Calculated properties

Q: What does transition-state theory on optB88-vdW//r2SCAN+rVV10 give for the reaction Hf(NEtMe)4 → HfC12H32N4(H)* (in which the surface's O-H bond parts, with what it took from the surface in brackets; Hf(NEtMe)4 = tetrakis(ethylmethylamido)hafnium) at a full inhibitor layer of (dimethylamino)trimethylsilane (bound by SiMe3(NMe2) + H* → SiC3H9* + C2H7N; 2.5 per nm²), less one molecule per cell, on amorphous HfO2 with 6.7 OH per nm² (1.19 nm² cell, gas at 10 Pa) (remark: not checked against measurements; crowded by its periodic images; one patch of a glass that a learned potential made; with estimated vibrations)?
A: The base-10 logarithm of the unimolecular rate constant from the adsorbed state in s⁻¹ at 250 °C is 2.5.

Q: What does RPBE give for Cu-doped Σ11 (113)[11̄0] symmetric tilt grain boundary in fcc Ir (one solute atom per 0.86 nm²) (remark: only its sign in r2SCAN was checked against measurements)?
A: The Rice-Wang change in work of separation per solute atom, solute left in its as-cleaved position (negative if embrittling) is -0.56 eV.

Q: What does DFT (r2SCAN) give for polar orthorhombic (space group No. 29) Hf₀.₅Zr₀.₅O₂ with Si on 6.25% of cation sites and uncompensated V_O on 3.12% of the O sublattice (stress-free, one quasi-random Hf15Zr15Si2O62 cell, single domain, axis 1 the long one and 3 along the polarization as counted from fluorite) (remark: not checked against measurements; the polar phase is strongly distorted)?
A: The C44 is 75 GPa, the C55 is 25 GPa and the C66 is 83 GPa.

Task: estimate the PBE0-D3(BJ)//ωB97X-D3(BJ) result for the gas-phase bond fission of InF₃(CO) yielding InF₂(CO) + F (remark: not checked against measurements).
Answer: bond dissociation energy D_0 4.43 eV

Q: What does r2SCAN+rVV10 give for H-covered Si(100) at 1.7 H atoms/nm², starting from the clean p(2×2) buckled-dimer surface (1.18 nm² cell) (remark: from a provisional projection)?
A: The mean ICOHP in the starting surface of the silicon–silicon back bonds that remain intact, surface Si subsequently bonded to 1 added H is -5.59 eV and the final-state average ICOHP of the unbroken back bonds to Si of surface Si atoms having 1 added H neighbours is -5.32 eV.

Task: estimate the HISS + one-dimensional multiphonon theory with HSE06 coupling result for Pt on Si's site in zinc-blende SiGe (F-43m) (an ordered alloy, net spin 2 μB at charge 0 and 1 μB at charge -1) (remark: the same atoms are lower as another defect; the spin is unsure; a lower electronic state was found; from an extrapolated curve; other routes probably dominate; such values missed their lab check badly, and real capture can be far faster).
Answer: direct NMP hole capture cross section, 300 K, charge state -1 4.6e-22 cm²

Q: What does scalar-relativistic Hartree-Fock give for the tellurium–lanthanum neutral-atom pair in isolation (lowest electronic state found, head-on collision, by centre-of-mass energy) (remark: not checked against measurements)?
A: The minimum interatomic separation R_min in a collision at 1000 eV is 0.751 Å and the minimum interatomic separation R_min in a collision at 3000 eV is 0.538 Å.

Q: What does LAK on r2SCAN geometries give for an O atom (neighbours Zn at 1.88 Å (which has 4 O), Zn at 1.92 Å (4 O), Zn at 1.98 Å (4 O), Zn at 2.14 Å (5 O); 3.51 Å from the defect) at an O vacancy (charge 0; the missing O was bonded to 1 In, 1 Ga and 2 Zn; nearest metals Zn at 1.7 Å, Zn at 1.7 Å, Ga at 1.7 Å, In at 2.4 Å and In at 3.4 Å) in amorphous InGaZnO₄ quenched at 270 K/ps (remark: such values missed their lab check; a learned potential made the glass; includes a lasting rearrangement of the glass; the sign means little, as η is near 1)?
A: The ¹⁷O quadrupole coupling C_Q (eQV_zz/h) is 3.20 MHz and the EFG asymmetry parameter η is 0.94.

Q: What does r2SCAN-D4//ωB97X-D3(BJ) give for the gas-phase dissociative ionization e⁻ + MgMe(OH) → MgMe⁺ + OH + 2 e⁻ (remark: not checked against measurements)?
A: The 0 K thermochemical limit for the reaction is 11.27 eV.

Q: What does ωB97M(2)//PBE0-D3(BJ) give for the gas-phase reaction Ru(CO)4 → Ru(CO)3 + CO (remark: not checked against measurements)?
A: The reaction enthalpy at 298 K is 171.1 kJ mol⁻¹.

Task: estimate the rev-vdW-DF2//r2SCAN+rVV10 result for the reaction Hf(OtBu)4 → Hf(OtBu)3* + OtBu* (Hf(OtBu)4 = tetrakis(tert-butoxo)hafnium) on amorphous WO3 with 4.1 OH per nm² (a model of tungsten's native oxide) (1.46 nm² cell) (remark: r2SCAN+rVV10 missed its lab check on barriers; a higher saddle may lie on the way; one patch of a glass that a learned potential made).
Answer: activation energy from the adsorbed state 0.17 eV and ΔE_TS (vs. separated reactants) -1.04 eV

Q: What does hybrid DFT (HSE06) give for Ag at an interstitial site in h-BN (P6₃/mmc) (remark: a lower state may be missing; a further charge may be stable; this method missed its lab check)?
A: The q_max (stable charge states) is 1 e and the lowest stable net charge is -1 e.

Q: What does hybrid DFT (HSE06) give for O on an outer site of S in free-standing monolayer TiS3 (remark: an unsure charge correction; such values missed their lab check)?
A: The transition level ε(0/2-) measured from the VBM is 1.52 eV, the transition level ε(0/2-) measured down from the CBM is -0.43 eV and the ε(0/-2) vs. vacuum is -4.24 eV.

Task: estimate the PBE0-D3(BJ)/SMD//B3LYP-D4 with no outer waters result for the aqueous conversion of [Hf(C3H2O4)(OH)2(H2O)3] (distorted pentagonal bipyramidal, singlet, ligand bound by 2 carboxyl O) to [Hf(C3H3O4)(OH)3(H2O)2] (octahedral, singlet, ligand bound by 1 carboxyl O, protonated at carboxyl O) (balanced by liquid water; ligand, in any protonation state: malonate) (remark: not checked against measurements).
Answer: ΔG° at 25 °C 8.7 kJ mol⁻¹

Task: estimate the RPBE//rev-vdW-DF2 result for HCO* → CH* + O* on Al/Ir-terminated IrAl(110).
Answer: transition-state energy relative to the adsorbed reactant 1.28 eV

Task: estimate the PBE0-D3(BJ)//ωB97X-D3(BJ) result for dissociative electron capture by gaseous MoFCl₂ to give MoCl₂⁻ and atomic fluorine (remark: not checked against measurements).
Answer: 0 K thermochemical limit for the reaction 2.74 eV